First-principles data

Co-Pt-Cu compound Co3Pt3Cu (R3m) by PET-OMat-S (machine-learned potential) → formation energy 0.04 eV/atom
InGa2P2Sb (Cm), (010) surface, 4.1 Å film by PBEsol+D3 → calculated smallest direct gap 1.759 eV
BiGeLiTe3 (P3m1) by PET-OMat-S (machine-learned potential) → shear modulus (Hill average) 16.51 GPa, Young's modulus (Hill average) 41.82 GPa, elastic constant C11 54.76 GPa, elastic constant C12 16.77 GPa, elastic constant C13 18.99 GPa, elastic constant C33 49.60 GPa
Au-Ag-Al compound Au8Ag3Al2 (Cmmm), (010) surface plane, 14.9 Å thin film by r²SCAN (remark: doubtful) → work function 4.34 eV
zirconium iridium silicide (ZrIr2Si), (001) slab, approximately 10 Å thick, indexed in the ordered unit cell, with Ni on the outermost Ir sites by r²SCAN → density of states within about 0.2 eV of the Fermi level 0.530 states/eV per atom
vanadium aluminum carbide MAX phase (P63/mmc) by vdW-DF2 → density of states within about 0.4 eV of the Fermi level 0.564 states/eV per atom
zirconium titanium vanadium nitride (Zr2Ti4VN7) (Imm2) by rMS-RPBEl (remark: doubtful: it includes the strain energy of another functional's geometry) → formation energy -1.45 eV/atom
La-Sc-Rh compound LaSc2Rh9 (C2/m), (100) surface plane, 4.2 Å thin film by PBEsol → work function 4.51 eV
ruthenium rhodium telluride (RuRhTe4) (P21/c), (010) surface plane, 12.8 Å thin film by LDA → work function 4.77 eV
Pt-Au-In compound Pt6AuIn (P4/mmm), Ag-for-Pt substitution (AgPt) (next to 4 Au and 8 Pt), sublattice concentration 1/24 by HSE06 (remark: doubtful: it includes the strain energy of another functional's geometry) → substitution energy 0.24 eV
ordered Mn3Ge0.5Si0.5 (Pm-3) by HSE06 (remark: doubtful: the result may owe much to the strain of another method's geometry) → density of states within about 0.4 eV of the Fermi level 0.390 states/eV per atom, spin polarisation near the Fermi level -25.94 %, largest spin moment on one atom 3.510 μB
tantalum chromium boride (TaCrB4) (P6/mmm), Cu-for-Cr substitution (CuCr), sublattice concentration 1/4 by PBEsol+DMFT → largest lasting moment of a d shell in the paramagnet 0.907 μB, largest instantaneous moment of a d shell 2.087 μB
α-tin(II) sulfide (Pnma), Zn-for-Sn substitution (ZnSn), sublattice concentration 1/16 by HSE06 → lattice constant a 11.38 Å, lattice constant b 3.939 Å, lattice constant c 4.555 Å, mean distance from the doped site to its 3 nearest neighbours 2.280 Å, change in volume per atom 0.732 %
Ti-Al compound Ti2Al (P-62m), (10-10) surface plane, 4.3 Å thin film by r²SCAN → mean distance to the nearest neighbour 2.729 Å, distance between the film's outermost nuclei 2.798 Å, shortest distance between two atoms 2.721 Å
Ti-Pd compound TiPd (P4/mmm) by MACE-MPA-0 (machine-learned potential) → formation energy -0.53 eV/atom
Cs3Bi2Cl9 (P321), Sb substituting for Bi, 1 in 4 by PBEsol → substitution energy 0.38 eV